DFT results

| Crystal | Symmetry | Case | Method | Work function [eV] | measured |
|---|---|---|---|---|---|
| (100) type-I clathrate Si surface | - | terminated by 6 Si, with 2 Si beneath | DFT-r2SCAN | 4.74 | Si (Fd-3m): work function = 4.85 eV (single crystal, (100) face, n-type) |
| (010) orthorhombic Nb7B6C3 surface | Cmmm | NbC-terminated, with NbC and Nb beneath | DFT-r2SCAN | 3.14 | - |
| TmAl2 | Fd-3m | (110) surface, ending in half a plane of Al over TmAl | DFT-r2SCAN | 4.02 | - |
| (001) monoclinic Ni2Pt surface | C2/m | Pt-terminated, with Ni beneath | DFT-r2SCAN | 4.86 | - |